crystal  symmetry  system  functional  remark  result
Co2MnSn4  R-3m, rhombohedral  -  DFT-PBEsol  -  density of states within about 0.2 eV of the Fermi level 0.400 states/eV per atom; shear modulus (Hill average) 50.97 GPa; Young's modulus (Hill average) 135.2 GPa; elastic constant C11 186.8 GPa; elastic constant C12 100.5 GPa; elastic constant C13 93.04 GPa
AgPdSc  Cmcm, orthorhombic  -  DFT-HSE06  -  lowest optical phonon at the zone centre (negative if imaginary) 63.73 cm⁻¹
B20-type GeMn  -  -  DFT-HSE06  doubtful; without LO-TO splitting  highest zone-center phonon frequency 212 cm⁻¹
AgSSeTl  I2_12_12_1, orthorhombic  -  WC  doubtful: it includes the strain energy of another functional's geometry  formation energy -0.2 eV per atom
Bi2MgS6  C2/m, monoclinic  -  DFT-PBEsol  doubtful  mean electronic relative permittivity 11.51; long-wavelength refractive index (mean over directions) 3.393
thortveitite (O7Sc2Si2)  C2/m, monoclinic  P = 6 GPa  DFT-r2SCAN  without LO-TO splitting  highest zone-center phonon frequency 1192 cm⁻¹
CrF6Pb  R-3, rhombohedral  -  DFT-PBEsol  -  density of states within about 0.2 eV of the Fermi level 0.866 states/eV per atom; spin polarisation near the Fermi level 100 %; shear modulus (Hill average) 10.20 GPa; Young's modulus (Hill average) 22.97 GPa; elastic constant C11 21.17 GPa; elastic constant C12 -3.53 GPa
Ca2I6Sr  P-62m, hexagonal  -  MACE-MPA-0+D3(BJ) (machine-learned potential)  -  lowest optical phonon at the zone centre (negative if imaginary) -69.69 cm⁻¹